The (100) surface of CsSO3F [P21/c] (ending in O over O and CsS) was studied in r2SCAN meta-GGA, where its surface formation energy equals 0.15 J m⁻².